With HSE06, we obtain for the Ge3≡Ge• center near the Ge(001)/nitrided GeO₂ interface (0.9 Å into the Ge from interface 2) (remark: one site in one model; this method failed its lab check on Si and SiC) a vertical transition level relative to the Ge valence band maximum, q = 0 → -1 of 0.40 eV, a Franck-Condon relaxation energy in charge state -1 after the vertical transition from 0 of 0.33 eV and a configuration coordinate displacement ΔQ for the 0/-1 transition of 4.7 amu^½ Å.